{"compound": "SnCd2Zn3O6", "space_group": "P3m1, trigonal", "method": "GGA-PBE", "formation energy [eV/atom]": -1.15}
{"compound": "scandium aluminate", "space_group": "R3, rhombohedral", "system": "(0001) plane strained biaxially by -0.5%", "method": "DFT-LDA", "calculated smallest direct gap [eV]": 4.408}